Simulation summary

We ran SevenNet-l3i5 (machine-learned potential) on tetragonal K₂MoBr₅I (#107) (remark: without LO-TO splitting) and found that its highest zone-center phonon frequency is 220 cm-1. We ran MACE-MPA-0 (machine-learned potential) on Mn3CoIn4 (P4/mmm) (remark: without LO-TO splitting) and found that its highest zone-center phonon frequency is 175 cm-1. We ran GFN1-xTB (tight binding) on tetragonal RuRh₈ (#139) (remark: without LO-TO splitting) and found that its highest zone-center phonon frequency is 193 cm-1. We ran PET-OMat-S (machine-learned potential) on orthorhombic Y₂ErZn₆Al₆ (#69) (remark: without LO-TO splitting) and found that its highest zone-center phonon frequency is 304 cm-1. We ran PET-MAD-S 1.6 (machine-learned potential) on tetragonal AuAg₄ (#139) (remark: without LO-TO splitting) and found that its highest zone-center phonon frequency is 150 cm-1. We ran MACE-MPA-0 (machine-learned potential) on Ce2Li2O2TeS (Imma) (remark: without LO-TO splitting) and found that its highest zone-center phonon frequency is 437 cm-1. When orthorhombic Sr₂AuAl (#38) is calculated with HSE (remark: without LO-TO splitting), the highest zone-center phonon frequency is 269 cm-1. We ran SevenNet-0 (machine-learned potential) on rhombohedral SrZrNi₂Sb₂ (#160) (remark: without LO-TO splitting) and found that its highest zone-center phonon frequency is 244 cm-1. When tetragonal BaVNiP₂ (#119) is calculated with MACE-MPA-0 (machine-learned potential) (remark: without LO-TO splitting), the highest zone-center phonon frequency is 301 cm-1. We ran SevenNet-0 (machine-learned potential) on Sr3Ga3Si2SbO14 (P321) (remark: without LO-TO splitting) and found that its highest zone-center phonon frequency is 959 cm-1. When ZrAlMoN3 (I4mm) is calculated with MACE-MPA-0 (machine-learned potential) (remark: without LO-TO splitting), the highest zone-center phonon frequency is 538 cm-1. When tetragonal Li₂AlBSe₄ (#82) is calculated with PET-OMAD-S+D3(BJ) (machine-learned potential) (remark: without LO-TO splitting), the highest zone-center phonon frequency is 587 cm-1. We ran Stillinger-Weber (force field) on trigonal Hg₆SSeTe₄ (#156) (remark: without LO-TO splitting) and found that its highest zone-center phonon frequency is 316 cm-1. We ran SevenNet-l3i5 (machine-learned potential) on Sr3HfMn2O9 (P-3m1) (remark: without LO-TO splitting) and found that its highest zone-center phonon frequency is 786 cm-1. When tetragonal CuGa₂PS₂ (#119) is calculated with DFT-LDA (remark: without LO-TO splitting), the highest zone-center phonon frequency is 386 cm-1. When La2Rh3Hg (R-3m) is calculated with HSE (remark: without LO-TO splitting), the highest zone-center phonon frequency is 239 cm-1.